With GFN1-xTB (tight binding), we obtain for ordered Sn₀.₅Si₀.₅C₄ in Cm a bulk modulus B0 of 324 GPa. With Stillinger-Weber (force field), we obtain for ordered ZnS₀.₅Se₀.₂₅Te₀.₂₅ in R3m a bulk modulus B0 of 98 GPa.